Calculated properties

- K2VBr6 (potassium vanadium bromide) (Fm-3m, No. 225), (111) surface plane, film thickness 17.6 Å: r2SCAN+D3(BJ)-ATM largest local magnetic moment (spin contribution) 1.176 Bohr magnetons
- KCr5Se8 (potassium chromium selenide) (C2/m, No. 12): LDA largest local magnetic moment (spin contribution) 3.346 Bohr magnetons
- K2H2VOF5 (C2/c, No. 15): r²SCAN largest local magnetic moment (spin contribution) 1.622 Bohr magnetons
- Ca2VO4 (calcium vanadium oxide), (010) film, thickness: approx. 14 Å, indexing: ordered cell, substitution: Mg for outermost Ca: HSE12s largest local magnetic moment (spin contribution) 0.892 Bohr magnetons
- CuMnNiGeO6 (R3): HSE06 (remark: not the ground state) largest local magnetic moment (spin contribution) 2.960 Bohr magnetons
- VGe2O6(001) slab (C2/c, No. 15), film thickness 7.8 Å: PBEsol largest local magnetic moment (spin contribution) 1.475 Bohr magnetons
- Ti3VTe6 (titanium vanadium telluride) (R-3, No. 148): HSE06 (remark: doubtful) largest local magnetic moment (spin contribution) 2.517 Bohr magnetons
- MgNiO2 (magnesium nickel oxide) (P-6m2, No. 187): AM05+U largest local magnetic moment (spin contribution) 1.666 Bohr magnetons
- Na2Fe2OSe2 (I4/mmm), (100) surface, 4.0 Å film: HSE12s largest local magnetic moment (spin contribution) 3.527 Bohr magnetons
- Rb2Mn3S4 (rubidium manganese sulfide) (C2/m, No. 12): mBEEF (remark: not the ground state) largest local magnetic moment (spin contribution) 4.434 Bohr magnetons
- AlGa3P3As (Pmm2, No. 25), neutral Ga vacancy defect (Vac_Ga) (site 3 of 3), 32 atoms/cell: PBEsol+SOC largest local magnetic moment (spin contribution) 0.147 Bohr magnetons, maximum absolute local orbital moment 0.001 Bohr magnetons
- K3Ir2O6 (potassium iridium oxide) (R-3, No. 148), neutral Ir vacancy defect (Vac_Ir) (site 2 of 3), 44 atoms/cell: r²SCAN (remark: doubtful: differences from other cells or methods may come from unequal k-meshes, smearings or other settings) largest local magnetic moment (spin contribution) 1.011 Bohr magnetons